[HSE06 ΔSCF on r²SCAN geometries] InGaZnO₄ (amorphous, low density, 5.53 g/cm³), O atom (neighbours Ga at 1.86 Å (which has 4 O), Ga at 1.89 Å (3 O), Zn at 2.11 Å (3 O), Zn at 2.11 Å (4 O); 3.13 Å from the defect) at an O vacancy holding one H (charge -1; as H on metal; the missing O was bonded to 3 In and 1 Ga; nearest metals Ga at 1.9 Å, In at 2.6 Å, In at 2.7 Å, In at 3.1 Å and Ga at 3.2 Å) (remark: not checked against measurements; a learned potential made the glass; metals trap two of the electrons, and in HSE06 such forms are almost never as stable as charge +1; includes a lasting rearrangement of the glass; without the cell's charged background, about 0.2 eV higher per unit of positive charge): core-level O 1s binding-energy shift (relative to its element's mean in the defect-free film) = 0.59 eV